{"formula": "PbBrI", "sg": "Pnma", "case": "(100) surface, 8.7 Å film", "xc": "r2SCAN+rVV10", "remark": "doubtful: it includes the strain energy of another functional's geometry", "surface energy per unit area [J/m^2]": 0.21}
{"formula": "(11-20) In2PtIrMg4 surface", "sg": "P-6m2, No. 187", "case": "11.5-Å-thick slab", "xc": "r2SCAN+SOC", "remark": "doubtful: it includes the strain energy of another functional's geometry", "surface energy per unit area [J/m^2]": 1.12}
{"formula": "(010) Cu5PtSc6 surface", "sg": "Cmmm, No. 65", "case": "6.8-Å-thick slab", "xc": "rMS-RPBEl", "remark": "doubtful: it includes the strain energy of another functional's geometry", "surface energy per unit area [J/m^2]": 1.37}
{"formula": "(001) BiPtSb surface", "sg": "P213, No. 198", "case": "13.2-Å-thick slab", "xc": "HSE06", "remark": "doubtful: it includes the strain energy of another functional's geometry", "surface energy per unit area [J/m^2]": 0.67}
{"formula": "(100) InRh2Pu2 surface", "sg": "P4/mbm, No. 127", "case": "7.4-Å-thick slab", "xc": "PBEsol", "surface energy per unit area [J/m^2]": 1.50}
{"formula": "(11-20) HfBe2 surface", "sg": "P6/mmm, No. 191", "case": "7.5-Å-thick slab", "xc": "PBEsol", "surface energy per unit area [J/m^2]": 2.77}
{"formula": "CoCu2", "sg": "P2/m", "case": "(110) surface, 8.5 Å film", "xc": "MEAM (force field)", "surface energy per unit area [J/m^2]": 1.54}
{"formula": "(100) CuRbO2 surface", "sg": "C2/c, No. 15", "case": "15.9-Å-thick slab", "xc": "PBEsol+U+D3", "remark": "doubtful: it includes the strain energy of another functional's geometry", "surface energy per unit area [J/m^2]": 0.70}
{"formula": "MgTi5", "sg": "P-6m2", "case": "(11-20) surface, 8.8 Å film", "xc": "r2SCAN", "surface energy per unit area [J/m^2]": 1.76}
{"formula": "(100) IrB surface", "sg": "P4/nmm, No. 129", "case": "17.1-Å-thick slab", "xc": "MACE-MPA-0 (machine-learned potential)", "surface energy per unit area [J/m^2]": 2.17}
{"formula": "RhCo2", "sg": "P4/nmm", "case": "(001) surface, 10.4 Å film", "xc": "r2SCAN", "remark": "doubtful: it includes the strain energy of another functional's geometry", "surface energy per unit area [J/m^2]": 2.13}
{"formula": "(11-20) Al4CuAg surface", "sg": "P3m1, No. 156", "case": "8.5-Å-thick slab", "xc": "r2SCAN+rVV10", "surface energy per unit area [J/m^2]": 1.29}
{"formula": "(10-10) Co5Mo surface", "sg": "P-62m, No. 189", "case": "11.3-Å-thick slab", "xc": "PBEsol", "surface energy per unit area [J/m^2]": 3.27}
{"formula": "(001) Mn6MoTi5 surface", "sg": "Immm, No. 71", "case": "18.7-Å-thick slab", "xc": "r2SCAN", "remark": "doubtful", "surface energy per unit area [J/m^2]": 1.68}
{"formula": "(111) L12 InAg3 surface", "case": "4.8-Å-thick slab", "xc": "sX-LDA", "remark": "doubtful: it includes the strain energy of another functional's geometry", "surface energy per unit area [J/m^2]": 0.64}
{"formula": "(11-20) AlCdSbS surface", "sg": "R3m, No. 160", "case": "4.3-Å-thick slab", "xc": "HSE06", "surface energy per unit area [J/m^2]": 0.37}
{"formula": "(100) AlCaSi surface", "sg": "I41md, No. 109", "case": "6.3-Å-thick slab", "xc": "PBEsol", "surface energy per unit area [J/m^2]": 1.05}
{"formula": "(001) Ba4TeI4 surface", "sg": "C2/m, No. 12", "case": "10.3-Å-thick slab", "xc": "PBEsol", "surface energy per unit area [J/m^2]": 0.14}
{"formula": "BiIn3S6", "sg": "P21/m", "case": "(010) surface, 3.9 Å film", "xc": "LDA", "remark": "doubtful: it includes the strain energy of another functional's geometry", "surface energy per unit area [J/m^2]": 0.41}
{"formula": "(110) AlLiO2 surface", "sg": "I41/amd, No. 141", "case": "9.6-Å-thick slab", "xc": "LDA", "remark": "doubtful: it includes the strain energy of another functional's geometry", "surface energy per unit area [J/m^2]": 2.29}
{"formula": "(100) ordered Hf0.5Ti0.5B2 surface", "sg": "I-4m2, No. 119", "case": "6.4-Å-thick slab", "xc": "PBEsol", "surface energy per unit area [J/m^2]": 4.01}
{"formula": "(001) MgCaS2 surface", "sg": "Cmcm, No. 63", "case": "8.2-Å-thick slab", "xc": "SG4", "surface energy per unit area [J/m^2]": 0.35}
{"formula": "USb", "sg": "Pm-3m", "case": "(110) surface, 10.4 Å film", "xc": "LDA", "remark": "doubtful: it includes the strain energy of another functional's geometry", "surface energy per unit area [J/m^2]": 1.03}
{"formula": "(010) FeBaN3 surface", "sg": "C2/m, No. 12", "case": "4.4-Å-thick slab", "xc": "WC", "remark": "doubtful: it includes the strain energy of another functional's geometry", "surface energy per unit area [J/m^2]": 0.56}